Simulation summary

[PET-OMat-S (machine-learned potential)] rhombohedral ordered Cd0.5Hg0.5S (No. 160), P = 6 GPa (remark: without LO-TO splitting): highest zone-center phonon = 321 cm-1
[MS-PBEl] orthorhombic CaO3SSr3 (No. 38) (remark: doubtful: the cell and its end members may not have kept one structure): energy of mixing from Sr3CaO4 and Sr3CaS4 in the Cmmm structure = 117.0 meV/atom
[v2-sregTM] hexagonal HgPbSeTe (No. 187), at the lattice parameters of SnHgSeTe: density of states within about 0.2 eV of the Fermi level = 0.182 states/eV per atom
[GGA-PBEsol] monoclinic O16Ta3VZn6 (No. 8): volume = 12 Å³/atom
[r²SCAN] cubic Ca6GeO8 (No. 225): volume = 14 Å³/atom
[HSE06] triclinic AgCdNaS2Se2Si (No. 1): calculated smallest direct gap = 2.483 eV
[r²SCAN] monoclinic CdKRbSe4Zn2 (No. 8), at the lattice parameters of KRbMgZn2Se4: static dielectric constant = 14
[SevenNet-0+D3(BJ) (machine-learned potential)] trigonal BiClS (No. 156) (remark: without LO-TO splitting): highest zone-center phonon = 253 cm-1